Calculations on thermal ALD of Ni2Si on Ni-terminated δ-Ni2Si(100) (axes b < a < c) from Ni(iPr-dad)2, then Si2H6 (doses: 10 Pa for 2 s then 100 Pa for 10 s, with 5 s purges, iPr-dad: 1,4-diisopropyl-1,4-diazabutadiene) with a mean-field microkinetic model on optB88-vdW//rev-vdW-DF2 (worse than guessing on published processes) (remark: this model missed its lab check; growth from the precursor alone may be false; the model has no sink for the precursor's carbon, so any that stays limits growth; saturation is unsure, as dense layers rebuild the surface; no growth of Ni2Si, with solid C favoured; that may be false, as this functional puts deposition too far uphill) yield a net Ni growth per cycle (100 °C) of 0.00 atoms/nm² and a net Si growth per cycle (100 °C) of 0.00 atoms/nm².
With a mean-field microkinetic model on rev-vdW-DF2 (worse than guessing on published processes), we obtain for AB-type thermal ALD of NiSi on Ni/Si-terminated NiSi(111) (A = NiCp(NO), B = Si2H6) (doses: 10 Pa for 2 s then 100 Pa for 10 s, with 5 s purges) (remark: this model missed its lab check; the model has no sink for the precursor's carbon, so any that stays limits growth; saturation is unsure, as dense layers rebuild the surface; no growth of NiSi, with solid SiO2 favoured; that may be false, as this functional puts deposition too far uphill) a net Ni growth per cycle (400 °C) of 0.00 atoms/nm² and a net Si growth per cycle (400 °C) of 0.00 atoms/nm².
With a mean-field microkinetic model on RPBE//rev-vdW-DF2 (worse than guessing on published processes), we obtain for thermal ALD of NiSi2 on Si-terminated NiSi2(111) from Ni(dmap)2, then Si2H6 (doses: 10 Pa for 2 s then 100 Pa for 10 s, with 5 s purges, dmap: 1-dimethylamino-2-propoxide) (remark: this model missed its lab check; growth from the precursor alone may be false; the model has no sink for the precursor's carbon, so any that stays limits growth; saturation is unsure, as dense layers rebuild the surface; no growth of NiSi2; that may be false, as this functional puts deposition too far uphill) a net Ni growth per cycle (100 °C) of 0.00 atoms/nm², a net Si growth per cycle (100 °C) of 0.00 atoms/nm², a net Ni growth per cycle (200 °C) of 0.00 atoms/nm², a net Si growth per cycle (200 °C) of 0.00 atoms/nm², a net Ni growth per cycle (300 °C) of 0.00 atoms/nm² and a net Si growth per cycle (300 °C) of 0.00 atoms/nm².